Simulation summary

Task: estimate the G0W0@ωB97X-D3(BJ)//ωB97X-D3(BJ) result for gaseous InF3(SMe2) (name: (dimethyl sulfide)trifluoroindium) (remark: not checked against measurements).
Answer: BE of occupied level 14 (levels counted from the highest, degeneracies grouped) 25.2 eV, BE of occupied level 15 (levels counted from the highest, degeneracies grouped) 26.8 eV and BE of occupied level 16 (levels counted from the highest, degeneracies grouped) 34.5 eV

Task: estimate the G0W0@ωB97X-D3(BJ)//ωB97X-D3(BJ) result for gaseous SbCl3(NH3) (name: amminetrichloroantimony) (remark: not checked against measurements).
Answer: BE of occupied level 14 (levels counted from the highest, degeneracies grouped) 28.8 eV

Task: estimate the G0W0@ωB97X-D3(BJ)//ωB97X-D3(BJ) result for gaseous Bi(NMe2)3 (name: tris(dimethylamido)bismuth) (remark: not checked against measurements).
Answer: BE of occupied level 14 (levels counted from the highest, degeneracies grouped) 15.5 eV, BE of occupied level 15 (levels counted from the highest, degeneracies grouped) 15.5 eV, BE of occupied level 16 (levels counted from the highest, degeneracies grouped) 17.9 eV, BE of occupied level 17 (levels counted from the highest, degeneracies grouped) 19.6 eV, BE of occupied level 18 (levels counted from the highest, degeneracies grouped) 20.6 eV and BE of occupied level 19 (levels counted from the highest, degeneracies grouped) 22.5 eV

Task: estimate the G0W0@ωB97X-D3(BJ)//ωB97X-D3(BJ) result for gaseous c-C4F8 (name: octafluorocyclobutane) (remark: not checked against measurements).
Answer: BE of occupied level 14 (levels counted from the highest, degeneracies grouped) 28.9 eV, BE of occupied level 15 (levels counted from the highest, degeneracies grouped) 39.0 eV and BE of occupied level 17 (levels counted from the highest, degeneracies grouped) 40.6 eV

Q: What does G0W0@ωB97X-D3(BJ)//ωB97X-D3(BJ) give for gaseous GaMe2(dmae) (name: (2-dimethylaminoethoxo)dimethylgallium) (remark: not checked against measurements)?
A: The BE of occupied level 14 (levels counted from the highest, degeneracies grouped) is 17.2 eV, the BE of occupied level 15 (levels counted from the highest, degeneracies grouped) is 19.5 eV, the BE of occupied level 16 (levels counted from the highest, degeneracies grouped) is 21.3 eV, the BE of occupied level 17 (levels counted from the highest, degeneracies grouped) is 21.6 eV, the BE of occupied level 18 (levels counted from the highest, degeneracies grouped) is 23.9 eV and the BE of occupied level 19 (levels counted from the highest, degeneracies grouped) is 24.0 eV.

Q: What does G0W0@ωB97X-D3(BJ)//ωB97X-D3(BJ) give for gaseous GaMe2(NiPr2) (name: (diisopropylamido)dimethylgallium) (remark: not checked against measurements)?
A: The BE of occupied level 14 (levels counted from the highest, degeneracies grouped) is 19.6 eV, the BE of occupied level 15 (levels counted from the highest, degeneracies grouped) is 21.8 eV, the BE of occupied level 16 (levels counted from the highest, degeneracies grouped) is 22.0 eV, the BE of occupied level 17 (levels counted from the highest, degeneracies grouped) is 22.3 eV, the BE of occupied level 18 (levels counted from the highest, degeneracies grouped) is 22.8 eV and the BE of occupied level 19 (levels counted from the highest, degeneracies grouped) is 24.8 eV.

Task: estimate the G0W0@ωB97X-D3(BJ)//ωB97X-D3(BJ) result for gaseous InMe3(PMe3) (name: trimethyl(trimethylphosphine)indium) (remark: not checked against measurements).
Answer: BE of occupied level 14 (levels counted from the highest, degeneracies grouped) 22.5 eV, BE of occupied level 15 (levels counted from the highest, degeneracies grouped) 23.2 eV and BE of occupied level 16 (levels counted from the highest, degeneracies grouped) 24.9 eV

Q: What does G0W0@ωB97X-D3(BJ)//ωB97X-D3(BJ) give for gaseous SnCl3(OEt) (name: trichloro(ethoxo)tin) (remark: not checked against measurements)?
A: The BE of occupied level 14 (levels counted from the highest, degeneracies grouped) is 24.5 eV, the BE of occupied level 15 (levels counted from the highest, degeneracies grouped) is 25.2 eV, the BE of occupied level 16 (levels counted from the highest, degeneracies grouped) is 25.9 eV and the BE of occupied level 17 (levels counted from the highest, degeneracies grouped) is 30.9 eV.

Task: estimate the G0W0@ωB97X-D3(BJ)//ωB97X-D3(BJ) result for gaseous SnF4(NMe3) (name: tetrafluoro(trimethylamine)tin) (remark: not checked against measurements).
Answer: BE of occupied level 14 (levels counted from the highest, degeneracies grouped) 18.9 eV, BE of occupied level 15 (levels counted from the highest, degeneracies grouped) 21.5 eV, BE of occupied level 16 (levels counted from the highest, degeneracies grouped) 24.5 eV, BE of occupied level 17 (levels counted from the highest, degeneracies grouped) 30.5 eV, BE of occupied level 18 (levels counted from the highest, degeneracies grouped) 35.1 eV and BE of occupied level 19 (levels counted from the highest, degeneracies grouped) 35.7 eV

Task: estimate the G0W0@ωB97X-D3(BJ)//ωB97X-D3(BJ) result for gaseous InBr3(PMe3) (name: tribromo(trimethylphosphine)indium) (remark: not checked against measurements).
Answer: BE of occupied level 14 (levels counted from the highest, degeneracies grouped) 23.8 eV, BE of occupied level 15 (levels counted from the highest, degeneracies grouped) 24.7 eV, BE of occupied level 16 (levels counted from the highest, degeneracies grouped) 24.9 eV and BE of occupied level 17 (levels counted from the highest, degeneracies grouped) 25.7 eV